Q: What does r2SCAN+rVV10 give for Sc on the Hf sublattice paired with a missing O atom at the 180° ferroelectric domain wall on (010) in polar orthorhombic (Pca2₁) Hf₀.₅Zr₀.₅O₂ (opposite sign of tetragonal distortion in the two domains, no polar-layer offset, local Pbca structure, cations layered along [001], defect of charge +1 at fractional coordinates (0, 0, 0) and (0.25, -0.25, 0.25) of the paraelectric parent, 3-coordinated oxygen site, wall area 53 Å² per defect, oxygen crosses the cation plane as the wall moves) (remark: not checked against measurements; uncorrected for its images' field, which can attract the wall)?
A: The E_a for the wall step through the defect, easier direction is 0.906 eV, the migration barrier for the domain-wall step through the defect, harder direction is 0.985 eV, the overall barrier to wall passage through the defect, lower-barrier direction is 0.985 eV and the overall migration barrier of the domain wall past the defect in the harder direction is 0.988 eV.

Q: What does r2SCAN-D4//ωB97X-D3(BJ) give for the electron-attachment-induced cleavage of vapor-phase WCl₃(NH₂) into neutral WCl₂(NH₂) and the atomic chlorine anion (remark: not checked against measurements)?
A: The thermochemical threshold E_th(0 K) is 0.32 eV.

Task: estimate the PBEsol + Boltzmann transport with a constant relaxation time result for Heusler LiAg₂In (structure optimized with r2SCAN) (remark: the same calculation in r2SCAN missed its lab check on Hall coefficients for a constant mean free path).
Answer: initial slope dρ_H/dB of the ordinary Hall resistivity at 295 K (negative if electron-like) 0.677 ×10⁻¹⁰ m³/C

Q: What does transition-state theory with Eckart tunneling on r2SCAN-D4//ωB97X-D3(BJ) give for TaF₅ + SiH₂Cl₂ → TaHF₄ + SiHCl₂F (gas-phase ligand exchange) (remark: not checked against measurements)?
A: The common logarithm of the high-pressure limiting rate coefficient in cm³ molecule⁻¹ s⁻¹ at 100 °C is -23.3, the common logarithm of the high-pressure limiting rate coefficient in cm³ molecule⁻¹ s⁻¹ at 200 °C is -21.5, the common logarithm of the high-pressure limiting rate coefficient in cm³ molecule⁻¹ s⁻¹ at 300 °C is -20.3 and the common logarithm of the high-pressure limiting rate coefficient in cm³ molecule⁻¹ s⁻¹ at 400 °C is -19.5.

Q: What does r2SCAN+rVV10//rev-vdW-DF2 give for the dissociation of adsorbed CFO into adsorbed CO and F on Co(0001) (remark: the same calculation in rev-vdW-DF2 missed its lab check)?
A: The reaction barrier measured from the adsorbed reactant is 0.16 eV.

Q: What does r2SCAN on r2SCAN+rVV10 geometries give for an O atom (bonded to H and C) of gaseous ethanol (EtOH) (free gas-phase molecule)?
A: The Bader charge on O in the ground state is -1.19 e and the QTAIM charge of O in the presence of the core hole, including the hole's charge is -0.85 e.

Q: What does r2SCAN with spin–orbit coupling give for LiAg₂Ge (Fm3̄m, #225) (structure optimized with r2SCAN)?
A: The ballistic-limit conductance per cross-sectional area, current crossing the (001) plane is 0.637 ×10¹⁵ S/m², the ballistic-limit conductance per cross-sectional area, current crossing the (110) plane is 0.632 ×10¹⁵ S/m² and the ballistic-limit conductance per cross-sectional area, current crossing the (111) plane is 0.640 ×10¹⁵ S/m².

Task: estimate the ωB97M-V//ωB97X-D3(BJ) result for gaseous NbO(NH2)2 (name: diamidooxoniobium).
Answer: Nb 4d character of the excess-electron orbital in the relaxed anion 56 %, Nb 5s character of the excess-electron orbital in the relaxed anion 39 % and √⟨r²⟩ of the excess-electron orbital at the anion's equilibrium structure 2.0 angstrom

Q: What does r2SCAN give for a Ga(Ti) center in TiSi₂ (titanium disilicide) (Fddd, #70) (remark: not checked against measurements)?
A: The dissolution energy of Ga with elemental bulk Ga and Ti as reference states is 4.11 eV.

Task: estimate the transition-state theory on rev-vdW-DF2//r2SCAN+rVV10 result for the reaction AlHMe2 → AlHMe* + Me* (AlHMe2 = hydridodimethylaluminium) on clean Cu(111) (in-plane cell area 0.88 nm², pressure of the gas 10 Pa) (remark: this method missed its lab check on sticking probabilities; the product can fall back, so it assumes a further step that takes 1 s; with estimated vibrations).
Answer: log10 of the net rate per site in s⁻¹ at 150 °C, ignoring competing reactions -3.7, log10 of the net rate per site in s⁻¹ at 250 °C, ignoring competing reactions -3.1, log10 of the net rate per site in s⁻¹ at 350 °C, ignoring competing reactions -4.2 and log10 of the net rate per site in s⁻¹ at 450 °C, ignoring competing reactions -5.2

Q: What does rev-vdW-DF2 give for F transfer from adsorbed Al(N(CH₃)₂)3F to the Al-terminated RuAl(100) surface to leave adsorbed Al(N(CH₃)₂)3?
A: The Al-F bond length in the transition state (breaking bond) is 2.46 angstrom, the magnitude of the TS imaginary frequency with the slab atoms held fixed is 70 cm^-1, the net Bader charge of the adsorbate at the transition state is -1.49 e and the E_ZPE(TS) − E_ZPE(IS) is -0.07 eV.

Task: estimate the harmonic transition-state theory on optB88-vdW//rev-vdW-DF2 result for Ta(NH₂)Cl₃* + H* → Ta(NH₂)Cl₂* + HCl* on the N-terminated ε-TaN(101̄1) surface (remark: the same calculation in rev-vdW-DF2 missed its lab check on barriers; the saddle is mainly another motion than the bond's breaking; a reactant or product has no intact minimum).
Answer: log₁₀(k_1/s⁻¹), forward step, per site with θ = 1 for each adsorbed reactant, T = 200 °C -19.8, log₁₀(k_1/s⁻¹), forward step, per site with θ = 1 for each adsorbed reactant, T = 300 °C -14.1 and log₁₀(k_1/s⁻¹), forward step, per site with θ = 1 for each adsorbed reactant, T = 400 °C -10.1

Q: What does LAK + Boltzmann transport with a constant mean free path give for antiperovskite Ti₃AlN (structure optimized with r2SCAN) (remark: the same calculation in r2SCAN missed its lab check; the lattice has imaginary phonons at 295 K in one or more functionals)?
A: The Hall carrier density at 295 K from the absolute value of the average Hall coefficient is 2.17 ×10²² cm⁻³ and the 295 K Hall mobility per nm of MFP is 1.44 cm2/V·s.

Task: estimate the PBEsol on r2SCAN geometries result for Ru_Ni in a-Ni₅₀Ta₅₀ (site average) (remark: not checked against measurements; a learned potential made the glass; only 2 sites gave a value).
Answer: substitution energy relative to bulk Ru and bulk Ni 0.23 eV

Task: estimate the HSE06 result for LaFe₄P₁₂ (Im3̄, #204) (structure optimized with r2SCAN).
Answer: ρ₀ × λ, isotropic constant electron mean free path 44.0 ×10⁻¹⁶ Ω m²

Q: What does PBEsol + Boltzmann transport with a constant mean free path give for maslovite (BiPtTe) (structure optimized with r2SCAN) (remark: the same calculation in r2SCAN missed its lab check; without dispersion, so weakly bound layers or chains may lie too far apart; the mean Hall coefficient's sign depends on the scattering that is assumed)?
A: The initial slope dρ_H/dB of the ordinary Hall resistivity at 295 K (negative if electron-like) is 0.100 ×10⁻¹⁰ m³/C.